Relaxed structures from a DFT study of La on Ti's site in a stack of amorphous HfO2 and amorphous SiO2 between TiN(001) electrodes with 1.7 more O per nm²

They can include metastable forms and reference structures, such as a clean host or a free molecule. Learned potentials proposed many of the starting structures, and made any amorphous part.

A periodic cell (Hf35LaN65O122Si24Ti64), relaxed in r2SCAN:
311
Lattice="10.79 0 0 0 10.79 0 -0.2897 2.055 31.5144" pbc="T T T"
N 6.379 0.299 0.031
N 3.931 1.953 0.032
N 5.53 4.425 0.005
N 4.685 8.556 0.04
N 8.858 9.407 0.023
N 2.238 10.226 0.016
Ti 5.956 2.341 0.142
N 8.053 2.744 0.089
Ti 3.487 4.022 0.124
N 9.7 5.279 0.056
Ti 0.998 5.699 0.12
Ti 5.112 6.499 0.123
N 7.181 6.896 0.052
Ti 2.643 8.147 0.122
Ti 4.311 10.638 0.061
Ti 10.546 1.105 2.047
Ti 6.405 0.273 2.123
N 8.471 0.691 2.077
N 1.809 1.523 2.06
Ti 3.858 1.911 2.112
N 5.973 2.348 2.107
Ti 8.11 2.764 2.119
N 10.124 3.181 2.071
Ti 1.363 3.55 2.111
N 3.471 4.011 2.1
Ti 5.588 4.429 2.143
N 7.626 4.834 2.067
Ti 9.668 5.258 2.1
N 0.974 5.671 2.09
Ti 3.048 6.09 2.103
N 5.139 6.503 2.102
Ti 7.245 6.919 2.116
N 9.281 7.337 2.077
Ti 0.516 7.769 2.116
N 2.629 8.169 2.097
Ti 4.738 8.595 2.13
N 6.806 8.994 2.079
Ti 8.873 9.416 2.09
N 0.147 9.833 2.057
Ti 2.203 10.274 2.093
N 4.308 10.652 2.099
N 6.39 0.275 4.214
N 10.536 1.111 4.211
N 3.881 1.939 4.234
Ti 5.964 2.348 4.213
N 8.045 2.768 4.235
N 1.394 3.593 4.207
Ti 3.464 4.015 4.201
N 5.554 4.427 4.236
Ti 7.635 4.837 4.197
N 9.694 5.257 4.221
Ti 0.988 5.679 4.182
N 3.055 6.091 4.226
Ti 5.125 6.5 4.215
N 7.215 6.914 4.235
N 0.566 7.758 4.207
Ti 2.636 8.16 4.206
N 4.726 8.58 4.216
Ti 6.813 9.001 4.227
N 8.876 9.408 4.197
Ti 0.149 9.833 4.24
N 2.224 10.247 4.236
Ti 4.309 10.661 4.212
Ti 8.46 0.695 4.256
Ti 1.817 1.525 4.263
Ti 10.112 3.178 4.277
Ti 9.286 7.329 4.262
N 5.961 2.347 6.332
Ti 8.034 2.783 6.342
Ti 1.362 3.598 6.306
N 3.456 4.02 6.304
Ti 5.586 4.434 6.338
Ti 9.66 5.255 6.335
N 0.983 5.68 6.325
N 5.141 6.511 6.308
Ti 0.582 7.764 6.301
N 2.649 8.171 6.317
Ti 4.718 8.589 6.293
Ti 8.904 9.404 6.3
N 4.304 10.658 6.334
Ti 6.386 11.059 6.304
N 8.462 0.689 6.355
Ti 10.545 1.091 6.355
N 1.805 1.527 6.358
Ti 3.865 1.944 6.39
N 10.104 3.174 6.362
N 7.622 4.84 6.359
Ti 3.082 6.103 6.37
Ti 7.197 6.901 6.356
N 9.29 7.333 6.369
N 6.81 8.997 6.351
N 0.16 9.824 6.352
Ti 2.22 10.239 6.369
N 5.393 4.407 8.322
Ti 4.356 10.588 8.343
Ti 8.436 0.619 8.43
Ti 1.78 1.572 8.427
Ti 5.94 2.247 8.4
Ti 10.172 3.148 8.381
N 1.357 3.622 8.431
Ti 3.422 4.036 8.354
N 9.829 5.27 8.361
Ti 0.959 5.705 8.409
Ti 5.11 6.609 8.354
Ti 9.363 7.394 8.418
N 0.584 7.76 8.43
Ti 2.645 8.171 8.4
N 4.752 8.616 8.381
Ti 6.826 9.087 8.416
N 8.9 9.388 8.41
Ti 0.135 9.793 8.442
N 6.368 11.068 8.444
N 3.865 1.928 8.528
N 8.059 2.604 8.521
N 3.073 6.105 8.517
N 10.538 1.089 8.568
N 7.175 7.077 8.556
N 2.275 10.244 8.708
La 7.625 4.805 9.087
O 2.914 8.085 10.44
O 5.912 2.476 10.466
O 3.143 4.025 10.542
O 5.198 6.486 10.501
O 0.206 9.892 10.475
O 8.483 11.45 10.504
O 1.66 1.932 10.603
O 1.005 5.804 10.561
O 9.1 7 10.553
Hf 3.902 2.109 10.678
O 10.034 3.049 10.714
Hf 3.254 6.114 10.668
O 7.086 9.076 10.668
Hf 7.066 7.137 10.887
Hf 2.166 9.799 11.044
Hf 10.595 0.99 11.067
Hf 7.806 2.558 11.271
O 3.951 10.866 11.281
Hf 1.025 3.939 11.393
O 7.331 4.78 11.41
Hf 10.443 7.053 12.021
Hf 7.913 10.194 12.169
O 1.351 8.171 12.357
O 1.272 11.111 12.513
O 6.784 1.213 12.572
O 10.505 5.045 12.637
O 2.64 5.492 12.608
O 9.338 1.094 12.677
O 3.839 2.199 12.715
O 9.368 8.818 12.751
O 7.155 6.894 12.911
O 8.214 3.356 13.089
O 6.081 9.581 13.055
O 5.109 4.457 13.189
Hf 4.843 11.242 13.309
O 1.363 3.148 13.492
Hf 6.94 4.879 13.542
Hf 2.256 7.165 13.828
O 4.114 7.704 13.859
Hf 3.403 3.916 13.974
O 10.519 6.993 14.159
Hf 1.8 1.057 14.324
Hf 8.038 1.728 14.275
Hf 6.041 7.928 14.277
O 3.296 10.351 14.303
O 8.252 10.407 14.449
Hf -0.123 4.653 14.628
Hf 9.837 8.964 14.791
O 3.596 2.027 15.035
O 1.807 5.476 15.009
O 0.202 10.727 15.027
O 5.994 11.613 15.01
O 9.723 2.856 15.177
O 6.803 3.249 15.183
O 6.104 6.108 15.181
O 1.711 8.355 15.408
O 8.638 5.192 15.479
O 7.985 8.15 15.512
O 4.182 4.22 15.848
O 5.481 9.094 15.878
Hf 3.484 9.189 16.177
O 1.302 2.01 16.253
Hf 5.15 2.299 16.287
Hf 7.137 10.286 16.332
O 8.188 1.434 16.369
O 3.482 7.008 16.529
Hf 10.27 1.115 16.627
O 0.06 5.186 16.742
O 10.319 7.821 16.708
Hf 8.243 3.529 16.787
Hf 5.031 5.707 16.834
Hf 1.418 6.753 16.816
Hf 8.585 6.718 16.891
O 9.228 10.064 16.934
O 3.13 10.882 16.993
O 6.251 3.895 17.54
O 6.082 11.577 17.589
O 6.708 6.784 17.693
O 9.869 2.757 17.822
Hf 2.261 1.582 18.025
O 4.113 2.548 18.121
O 1.493 8.467 18.163
O 7.008 9.331 18.199
O 0.522 11.06 18.166
O 8.691 4.996 18.255
Hf 10.316 9.179 18.411
O 4.124 8.976 18.514
Hf 0.09 4.283 18.621
O 1.59 5.823 18.667
O 4.482 6.189 18.751
O 9.126 7.471 18.997
O 1.548 3.138 19.11
Hf 5.723 7.927 19.072
O 7.528 2.115 19.278
Hf 5.818 3.075 19.345
Hf 7.022 10.992 19.387
Hf 2.519 9.17 19.723
O 9.012 10.317 19.927
O 2.719 11.309 19.898
Hf 2.958 5.721 20.116
Hf 8.428 5.936 20.139
O 5.306 12.013 20.176
O 0.458 9.269 20.393
O 7.051 4.338 20.567
O 4.592 4.478 20.647
O 10.164 4.79 20.564
O 6.31 6.685 20.634
O 6.269 9.376 20.631
O 3.105 7.581 20.692
Si 3.904 11.702 20.927
Si 10.022 10.021 21.187
Si 5.891 5.243 21.293
O 1.734 5.132 21.586
O 4.116 10.255 21.669
O 3.712 2.148 21.947
O -0.196 11.317 21.926
Si 0.305 4.537 21.968
O 8.419 6.24 22.056
Si 5.664 9.812 22.061
O 0.389 2.964 22.297
O 9.299 9.066 22.283
O 6.516 11.125 22.517
O 5.759 5.211 22.884
Si 0.441 1.535 23.009
O 5.635 8.733 23.245
O 10.375 5.179 23.268
O 1.967 11.886 23.366
Si 3.354 1.895 23.536
O 6.553 2.799 23.497
Si 8.933 5.883 23.534
O 0.648 8.47 23.622
Si 9.819 8.645 23.775
Si 6.219 12.045 23.845
O 3.186 9.205 24.05
Si 6.41 4.314 24.086
O 4.617 11.858 24.137
O 7.881 4.941 24.345
O 9.133 7.289 24.3
O 10.472 12.199 24.426
O 3.183 3.199 24.466
Si 4.612 8.566 24.489
Si 1.755 8.89 24.733
O 4.331 7.007 24.81
O 9.533 9.805 24.853
O 7.092 11.489 25.041
O 5.408 4.269 25.36
Si -0.234 10.92 25.448
O 1.231 10.217 25.473
Si 3.859 3.927 25.77
O 1.957 7.666 25.779
O 5.139 9.199 25.882
O 2.971 5.24 26.079
Si 3.292 6.794 26.063
Si 7.151 11.589 26.667
O 10.239 11.371 26.93
O 7.858 2.218 26.959
O 7.859 10.214 27.141
O 3.775 3.131 27.158
O 5.613 11.732 27.172
O 4.004 7.377 27.407
Si 4.915 8.732 27.448
O 8.192 4.819 27.578
O 8.656 7.506 27.592
O 1.696 12.466 27.615
O 10.173 3.034 27.803
Si 8.571 3.279 27.968
Si 0.116 12.391 28.007
Si 7.903 8.89 28.103
O 6.314 8.485 28.169
O 4.157 9.903 28.295
Si 2.826 2.565 28.361
Si 8.517 6.133 28.512
Si 4.993 11.29 28.603
O 3.92 12.402 29.2
O 2.086 3.536 29.389
O 9.793 5.652 29.413
O 8.092 2.924 29.463
O 8.678 9.299 29.453
O -0.089 11.825 29.479
O 7.333 6.51 29.551
O 6.241 11.081 29.562
Ti 9.89 5.28 31.231
Ti 8.14 2.786 31.287
Ti 1.605 3.59 31.262
Ti 8.951 9.366 31.263
Ti -0.132 11.848 31.321
Ti 7.292 6.853 31.371
Ti 6.502 11.059 31.421
N 10.272 3.202 31.492
N 1.127 5.65 31.485
N 2.768 8.142 31.469
N 0.271 9.788 31.503
